DFT results

r²SCAN run on AgGaTeSe (Cc, #9) (remark: signs depend on the cell's orientation) finished: second harmonic generation (SHG) coefficient d32 = 103 pm/V, second harmonic generation (SHG) coefficient d31 = -97.9 pm/V, second harmonic generation (SHG) coefficient d13 = -32.3 pm/V, second harmonic generation (SHG) coefficient d12 = -14.0 pm/V, second harmonic generation (SHG) coefficient d11 = -12.5 pm/V, second harmonic generation (SHG) coefficient d33 = 2.88 pm/V
r²SCAN run on AgPtTeO6 (C2/c), at 300 K finished: phonon frequency at 50% of cumulative κ_lat (grain size 100 nm) = 72 1/cm, phonon frequency at 90% of cumulative κ_lat (grain size 100 nm) = 170 1/cm